At the r²SCAN level, Er2Mn2O7 [Fd-3m] shows a noncollinear (NCL) energy gain ΔE vs. the lowest collinear (CL) state of 0.0 meV per magnetic atom, an energy gain of noncollinear order at fixed geometry of 0.0 meV per magnetic atom, a stabilisation energy of non-coplanar magnetic order with respect to the lowest-energy planar or collinear order of 0.0 meV per magnetic atom, an energy gain of the lowest magnetic state found (collinear or noncollinear) over the trial's own order of 0.0 meV per magnetic atom and an EFM − E_min (minimum over collinear and non-collinear orders) of 0.0 meV per magnetic atom.
At the r²SCAN level, MnIr4 [I4/m] shows a noncollinear (NCL) energy gain ΔE vs. the lowest collinear (CL) state of 0.0 meV per magnetic atom, an energy gain of noncollinear order at fixed geometry of 0.0 meV per magnetic atom, a stabilisation energy of non-coplanar magnetic order with respect to the lowest-energy planar or collinear order of 0.0 meV per magnetic atom, an energy gain of the lowest magnetic state found (collinear or noncollinear) over the trial's own order of 0.0 meV per magnetic atom, a net magnetic moment per magnetic atom with unconstrained spin directions of 0.00 Bohr magnetons and a magnetization allowing for noncollinear spins of 0.00 T.
At the r²SCAN level, monoclinic Sr2CdIrO6 [No. 14] shows a noncollinear (NCL) energy gain ΔE vs. the lowest collinear (CL) state of 0.0 meV per magnetic atom, an energy gain of noncollinear order at fixed geometry of 0.0 meV per magnetic atom, a stabilisation energy of non-coplanar magnetic order with respect to the lowest-energy planar or collinear order of 0.0 meV per magnetic atom, an energy gain of the lowest magnetic state found (collinear or noncollinear) over the trial's own order of 0.5 meV per magnetic atom, a net magnetic moment per magnetic atom with unconstrained spin directions of 0.00 Bohr magnetons and a magnetization allowing for noncollinear spins of 0.00 T.
According to r²SCAN, hexagonal CoZn3 [No. 194] has a noncollinear (NCL) energy gain ΔE vs. the lowest collinear (CL) state of 0.0 meV per magnetic atom, an energy gain of noncollinear order at fixed geometry of 0.0 meV per magnetic atom, a stabilisation energy of non-coplanar magnetic order with respect to the lowest-energy planar or collinear order of 0.0 meV per magnetic atom, an energy gain of the lowest magnetic state found (collinear or noncollinear) over the trial's own order of 0.0 meV per magnetic atom, a net magnetic moment per magnetic atom with unconstrained spin directions of 0.00 Bohr magnetons and a magnetization allowing for noncollinear spins of 0.00 T.
According to r²SCAN+U, Ni3(AsO4)2 [Cmce] has a noncollinear (NCL) energy gain ΔE vs. the lowest collinear (CL) state of 0.0 meV per magnetic atom, an energy gain of noncollinear order at fixed geometry of 0.0 meV per magnetic atom, a stabilisation energy of non-coplanar magnetic order with respect to the lowest-energy planar or collinear order of 0.0 meV per magnetic atom, an energy gain of the lowest magnetic state found (collinear or noncollinear) over the trial's own order of 1.6 meV per magnetic atom, a net magnetic moment per magnetic atom with unconstrained spin directions of 0.00 Bohr magnetons and a magnetization allowing for noncollinear spins of 0.00 T.
According to r²SCAN, Cu3Au-type Mn3Ge has a noncollinear (NCL) energy gain ΔE vs. the lowest collinear (CL) state of 94.8 meV per magnetic atom, an energy gain of noncollinear order at fixed geometry of 113.3 meV per magnetic atom, an energy gain of the lowest magnetic state found (collinear or noncollinear) over the trial's own order of 123.6 meV per magnetic atom, an angle between the closest noncollinear magnetic moments of 108 deg, a net magnetic moment per magnetic atom with unconstrained spin directions of 1.23 Bohr magnetons and a magnetization allowing for noncollinear spins of 0.77 T.
According to r²SCAN+rVV10, orthorhombic NiVTe2 [No. 53] has a noncollinear (NCL) energy gain ΔE vs. the lowest collinear (CL) state of 0.0 meV per magnetic atom, an energy gain of noncollinear order at fixed geometry of 0.0 meV per magnetic atom, a stabilisation energy of non-coplanar magnetic order with respect to the lowest-energy planar or collinear order of 0.0 meV per magnetic atom, an energy gain of the lowest magnetic state found (collinear or noncollinear) over the trial's own order of 0.0 meV per magnetic atom, a net magnetic moment per magnetic atom with unconstrained spin directions of 0.00 Bohr magnetons and a magnetization allowing for noncollinear spins of 0.00 T.
According to r²SCAN, Mn2FeAl3 [P4/mmm] has a noncollinear (NCL) energy gain ΔE vs. the lowest collinear (CL) state of 39.7 meV per magnetic atom, an energy gain of noncollinear order at fixed geometry of 39.6 meV per magnetic atom, a stabilisation energy of non-coplanar magnetic order with respect to the lowest-energy planar or collinear order of 0.0 meV per magnetic atom, an energy gain of the lowest magnetic state found (collinear or noncollinear) over the trial's own order of 39.7 meV per magnetic atom, an angle between the closest noncollinear magnetic moments of 77 deg and an EFM − E_min (minimum over collinear and non-collinear orders) of 80 meV per magnetic atom.